[DFT (r2SCAN)] V3B4 [Immm], r²SCAN geometry, a < b < c setting: ballistic conductance per area (across the (001) plane) = 0.723 ×10¹⁵ S/m², ballistic conductance per area (across the (100) plane) = 0.893 ×10¹⁵ S/m², ballistic conductance per area (across the (010) plane) = 0.788 ×10¹⁵ S/m², ballistic conductance per area (across the (110) plane) = 0.802 ×10¹⁵ S/m², ballistic conductance per area (across the (101) plane) = 0.887 ×10¹⁵ S/m², ballistic conductance per area (across the (011) plane) = 0.784 ×10¹⁵ S/m²
[hybrid DFT (HSE06)] KCu4As2 [R-3m], r2SCAN structure: ballistic conductance per area (across the (0001) plane) = 0.0200 ×10¹⁵ S/m², ballistic conductance per area (across the (10-10) plane) = 0.444 ×10¹⁵ S/m², ballistic conductance per area (across the (11-20) plane) = 0.416 ×10¹⁵ S/m², ballistic conductance per area (across the (10-11) plane) = 0.440 ×10¹⁵ S/m²